First-principles data

ZnMe2 adsorbed on bare Rh(111), coverage 1.01 per nm², reacted: split into ZnCH3 (on Rh) and CH3 (on Rh), 1 Zn-C bond opened
functional: r2SCAN+rVV10
shortest bond from adsorbate Zn to surface Rh: 2.58 Å
shortest bond from adsorbate C to surface Rh: 2.23 Å

uncovered (110) face of molybdenum, C atom (bonded to H and 2 C, and to Mo of the surface; C-C 1.43 to 1.46 Å, C-surface Mo 2.21 Å; one of 2 alike) of intact adsorbed benzaldehyde, adsorbate coverage of 0.89 per nm²
functional: RPBE ΔSCF on r2SCAN+rVV10 geometries
remark: its lab check passed, but had no case like this
core-level C 1s binding energy (from the Fermi level, calibrated to one measured line): 284.01 eV

a-SiO$_2$ with an OH site density of 4.1 sites/nm², reaction O-H* + Si2H6 → O-SiH3* + SiH4, 1.45 nm² supercell, gas pressure 10 Pa
functional: transition-state theory on rev-vdW-DF2//r2SCAN+rVV10
remark: this method missed its lab check on sticking probabilities; a higher saddle may lie on the way; an unconfirmed saddle; one patch of a glass that a learned potential made; the slab has a lower form; with estimated vibrations
log10 of the rate constant of the reaction from the adsorbed state in s⁻¹ (250 °C): -5.3

gas-phase dissociative ionization e⁻ + nOctSH → CH3CH2CH2CH2CH2CH2CH2CH2 + SH⁺ + 2 e⁻, parent molecule: 1-octanethiol
functional: CCSD(T)//ωB97X-D3(BJ)
remark: not checked against measurements
thermochemical threshold energy at 0 K: 13.49 eV

gas-phase dissociative ionization e⁻ + InCl2(OPh) → InCl2 + OPh⁺ + 2 e⁻
functional: ωB97M-V//ωB97X-D3(BJ)
remark: not checked against measurements
thermochemical threshold energy at 0 K: 10.78 eV

gaseous GeH3Me
functional: PBE0-D3(BJ)
Ge-H distance (centre to ligand): 1.530 Å
Ge-C distance (centre to ligand): 1.946 Å
intrinsic atomic orbital charge on the central Ge: 0.51 e
Bader charge on the central Ge: 1.43 e

Hf$_3$Sb (space group I-4), r2SCAN-relaxed structure
functional: DFT (r2SCAN)
mean Fermi velocity: 1.98 ×10⁵ m/s

SiH3(NEt2) adsorbed on Si0.5Ge0.5(100)-(2×1), with one H on each dimer atom, not dissociated, surface concentration 0.82E14 cm-2
functional: r2SCAN+rVV10
remark: one random arrangement of the alloy
shortest nonbonded distance from adsorbate H to surface Ge: 3.08 Å

bare Si(100), with buckled dimers (p(2×2)), Cl atom (bonded to Si of the surface; one of 2 alike) of reacted SnCl4 (split into Cl2Sn (on Si) and 2 × Cl (on Si)), coverage 0.85 per nm²
functional: HSE06 ΔSCF on r2SCAN+rVV10 geometries
remark: not checked against measurements; other products may be lower
core-level Cl 2p3/2 binding-energy shift (relative to Cl bonded to Sn in gaseous SnCl4): -2.18 eV

cubic Y2O3 (space group Ia-3), Pb on Y's site, on the 8a site with 6 O neighbours at a mean 2.28 Å
functional: r2SCAN with HSE06 band edges
remark: spin-orbit coupling matters here, and is left out; the host's gap may be too narrow; this method missed its lab check
transition level above valence band (+1/-1): 2.59 eV
transition level below conduction band (+1/-1): 3.07 eV

amorphous-like RuO$_2$ layer on Ru(0001) with 3.8 surface OH per nm² (modelling Ru's native oxide), reaction MoOF4 → MoOF3* + F*, slab cell with a surface area of 1.57 nm²
functional: r2SCAN+rVV10
remark: a structure isn't fully relaxed; one patch of a glass that a learned potential made
Bader charge of the reacting Ru atom at the transition state: 1.34 e
Bader charge of the reacting O atom at the transition state: -0.99 e
Bader charge of the reacting Mo atom at the transition state: 2.86 e
Bader charge of the reacting F atom at the transition state: -0.64 e

Si-O bond scission in Si(CH$_3$)(OH)$_2$-OSiH$_3$ (low-k OSG cluster model) by aqueous HF in the presence of H$_3$PO$_4$, explicit solvation by 3 extra waters, 1 molar etchant in preassociated form, associative channel
functional: r2SCAN-D4/SMD//B3LYP-D4
remark: this method missed its lab check
Gibbs energy barrier at 25 °C (largest rise from the reactants or any minimum reached first): 56.9 kJ/mol
log10 of the Eyring rate per bond in s⁻¹ (25 °C, 1 mol/L of preassociated etchant): 2.8

conversion of adsorbed MoOCl$_4$ and adsorbed SiCl$_3$ into adsorbed MoOCl$_3$ and adsorbed SiCl$_4$ on Si-terminated tetragonal MoSi$_2$(112)
functional: r2SCAN+rVV10//rev-vdW-DF2
remark: this method puts whole depositions too far uphill; the surface itself rearranges
reaction energy (each species adsorbed separately): 0.05 eV

CuAu-I ordered GaInAs$_2$ (space group P-4m2), gallium–arsenic divacancy, net charge 0 e, In/Ga ordering on alternate (001) planes, unlike the near-random real alloy
functional: DFT (r2SCAN)
remark: such values missed their lab check, which had only other elements; one k-point can split like atoms by about 0.3 eV
initial-state In 3d binding-energy shift from the perfect crystal (mean over 2 atoms 3.7 Å from the defect's centre): 0.76 eV
initial-state Ga 2p binding-energy shift from the perfect crystal (one atom 3.8 Å from the defect's centre): 0.55 eV
initial-state In 3d binding-energy shift from the perfect crystal (one atom 4.2 Å from the defect's centre): -0.16 eV
initial-state In 3d binding-energy shift from the perfect crystal (mean over 3 atoms 4.3 Å from the defect's centre): -0.18 eV
initial-state Ga 2p binding-energy shift from the perfect crystal (mean over 2 atoms 4.3 Å from the defect's centre): -0.25 eV
initial-state In 3d binding-energy shift from the perfect crystal (mean over 2 atoms 5.1 Å from the defect's centre): -0.24 eV

W (space group Im-3m), P_W at the 1/2⟨111⟩ edge dislocation, 1/2⟨111⟩(110) slip system, dislocation line along ⟨112⟩, one defect every 7.7 Å along the dislocation
functional: DFT (PBEsol)
distance from P to its nearest atom (at the core): 2.39 Å
Löwdin charge of P (at the core): -0.05 e
distance of its best site from the core's centre: 1.0 Å
excess Voronoi volume of its best site in the clean core: -2.8 %

amorphous InGaZnO4 of low density (5.24 g/cm³), Zn atom (bonded to 4 O at 1.95 to 2.18 Å), defect-free, quenched sample 4
functional: HSE06 on r2SCAN geometries
remark: such values missed their lab check; a learned potential made the glass
quadrupole coupling C_Q of ⁶⁷Zn: 25.2 MHz

bare Cu(111), reaction RuO4 → RuO4* (between the inhibitors) at a full inhibitor layer of benzotriazole (bound by benzotriazole → C6H4N3* + ½ H2; 4.7 per nm²), less one molecule per cell,, 1.48 nm² cell, gas at 10 Pa
functional: transition-state theory on r2SCAN+rVV10
remark: not checked against measurements; from a constrained structure, not a true saddle; the adsorbed precursor is ionized, so this holds only at about one per cell; the inhibitors move aside, over an unknown barrier; the top may be a constrained point on the way into the layer; with estimated vibrations
log10 of the net rate per site in s⁻¹, ignoring competing reactions (150 °C): 4.3
log10 of the net rate per site in s⁻¹, ignoring competing reactions (250 °C): 4.1
log10 of the net rate per site in s⁻¹, ignoring competing reactions (350 °C): 3.8

polar orthorhombic HfO$_2$ (space group Pca2$_1$), N-for-O substitution, charge +2, spin 1/2, on the O site with 3 Hf at a mean 2.10 Å, about C1 symmetry, nucleus: O with 1 N at 1.39 Å and 3 Hf at 2.21 to 2.42 Å, 1.39 Å from the atom with the most spin
functional: hybrid DFT (HSE06)
remark: the electron may be partly the host's own
net p spin on the atom (in its PAW sphere): 0.098 electrons

CH3CH2C(O)CHCCC adsorbed on Ir(211)
functional: rev-vdW-DF2
shortest bond from adsorbate C to surface Ir: 1.96 Å
shortest bond from adsorbate O to surface Ir: 2.02 Å
longest C-C bond length within the adsorbate: 1.54 Å
C-O bond length within the adsorbate: 1.29 Å

gaseous As(NMe2)
functional: PBE0-D3(BJ)
remark: a ground state's spin is unsure
energy of the triplet relative to the singlet: -4.0 kJ/mol

Al$_3$Ta (space group I4/mmm), (0 0 1) surface plane, D022 structure, 17.0 Å slab, relaxed in the 1×1 cell, cut between atomic planes 2.12 Å apart, with Al outermost on one side and Ta and Al on the other, on the side cut with Ta and Al outermost, for the Al atom 2.36 Å below the outermost atom
functional: DFT (r2SCAN)
outward displacement from the bulk site: 0.03 Å
lateral displacement from the bulk site: 0.00 Å
Bader charge: 0.58 e
shortest Al-Al distance: 2.71 Å

gas-phase reaction Rh(C2H4)2Cp → Rh(C2H4)2 + Cp
functional: r2SCAN+rVV10//PBE0-D3(BJ)
remark: not checked against measurements
reaction enthalpy at 298 K: 343.4 kJ/mol

beta-Ga$_2$O$_3$ (space group C2/m), H at an interstitial site complexed with a C-for-O substitution, charge -1, on the O site with 3 Ga at 1.84 to 1.94 Å, atom: C with 1 H at 1.08 Å and 3 Ga at 1.88 to 1.95 Å, part of the defect
functional: HSE06 ΔSCF on r2SCAN geometries
remark: such values missed their lab check
core-level C 1s binding-energy shift (relative to interstitial C at charge +4): -11.44 eV

the transition state for diffusion of H into the Ru(0001) surface, the most weakly bound atom of an adsorbed layer of 10.5 H atoms/nm² (6 per cell), with the others left on the surface, between its most stable site up to 2.15 Å deep and that 2.15 to 4.3 Å deep
functional: rev-vdW-DF2
vibrational frequency of H in the fixed host (lower of two modes across the path): 1792 cm⁻¹
vibrational frequency of H in the fixed host (higher of two modes across the path): 1797 cm⁻¹